PBEsol run on 4H-carborundum, (101̄0)-oriented surface, slab thickness 8.0 Å, H-passivated finished: electron affinity χ = 2.38 eV
HSE06@PBE run on ilmenite-type zinc tin trioxide, (101̄1)-oriented surface, 8.8 Å thick layer finished: electron affinity χ = 5.55 eV